Formula, Space group, Case, Theory, Remark, Result
intermetallic MgYAuGa, "F-43m, no. 216", -, PBEsol, doubtful, DOS within ~0.2 eV of EF 0.335 states/eV per atom; mean magnitude of the group velocity on the Fermi surface 8.340 10⁵ m/s
BaTaNbO6, Cm, -, rMGGAC, -, "calculated direct gap Eg,dir 4.307 eV"
InSbS4, "P2/m, no. 10", -0.5% axial strain in the [010] direction, rVV10, -, calculated electronic band gap 0.2 eV
Rb3Ag2AuCl6 (rubidium silver gold chloride), "C2/m, no. 12", -, r2SCAN, -, me* 0.67 m_0